Simulation summary

BaCd4La in F-43m, on the lattice of BaMg4La
functional: HSE12
DOS within ~0.2 eV of EF: 0.608 states/eV per atom